DFT results

* Ba3HfZrTiO9 in #156: MACE-MPA-0 (machine-learned potential) (remark: doubtful: the cell and its end members may not have kept one structure) E_mix (ref. Ba3HfZr2O9 and Ba3HfTi2O9, both P-3m1) 0.898 meV atom⁻¹